Calculated properties

## rock-salt GaTe (Fm-3m), uniaxial [111] strain of -2%
rMS-RPBEl results
N(E) within ~0.2 eV of EF: 0.393 states/eV per atom
average Fermi velocity: 11.62 10⁵ m/s
energy difference ΔE with respect to the unstrained lattice: 0.572 meV atom⁻¹
applied uniaxial stress (σ > 0 for tension): -0.567 GPa

## TiRuCN (Amm2)
r²SCAN results
N(E) within ~0.2 eV of EF: 0.624 states/eV per atom

## In2Zn (I4/mcm)
HSE results
N(E) within ~0.2 eV of EF: 0.369 states/eV per atom

## IrCoLuGe2 (I-4m2)
r²SCAN-L results
N(E) within ~0.2 eV of EF: 0.422 states/eV per atom

## NiRhZr6 (Pm-3), constrained to the Nb6RhNi lattice
GGA-PBEsol results
N(E) within ~0.2 eV of EF: 0.983 states/eV per atom

## ordered Hf0.5Zr0.5AsS (Imm2)
HSE results
N(E) within ~0.2 eV of EF: 0.142 states/eV per atom

## LaNiSn (P4/nmm)
vdW-DF3-opt2 results
N(E) within ~0.2 eV of EF: 0.635 states/eV per atom

## CuIrSc2 (Fm-3m)
GGA-PBEsol results
N(E) within ~0.2 eV of EF: 0.587 states/eV per atom
average Fermi velocity: 4.817 10⁵ m/s
polycrystalline shear modulus in the Voigt-Reuss-Hill approximation: 49.11 GPa
Hill Young's modulus EH: 131.7 GPa
C11: 180.4 GPa
C12: 116.9 GPa

## Zr3N (P6322)
DFT-LDA results
remark: doubtful: the average over energy may be far from the value at the Fermi level itself, and can even change the other way
N(E) within ~0.2 eV of EF: 0.741 states/eV per atom

## Ta2Se3 (P2_1/m), (100) in-plane biaxial strain of +2.4%
mBEEF results
N(E) within ~0.2 eV of EF: 0.426 states/eV per atom

## Y2Sb (P4/nmm)
r²SCAN+SOC results
N(E) within ~0.2 eV of EF: 0.742 states/eV per atom

## ordered Sn0.25Si0.75 (Cmcm), biaxially strained by -3% in the (001) plane, cell otherwise fixed
LAK results
N(E) within ~0.2 eV of EF: 0.071 states/eV per atom

## PdSrAs (P6_3/mmc)
rSCAN results
N(E) within ~0.2 eV of EF: 0.654 states/eV per atom

## SnPtMg2 (P4/mmm)
r²SCAN+SOC results
N(E) within ~0.2 eV of EF: 0.343 states/eV per atom

## WSi3C4 (Amm2), (001) in-plane biaxial strain of -1.5%
GFN1-xTB (tight binding) results
N(E) within ~0.2 eV of EF: 0.113 states/eV per atom
energy difference ΔE with respect to the unstrained lattice: 4.124 meV atom⁻¹
average in-plane normal stress (+ tensile, − compressive): -4.154 GPa

## Sn2PbBeTe4 (P2/m)
r²SCAN results
N(E) within ~0.2 eV of EF: 0.082 states/eV per atom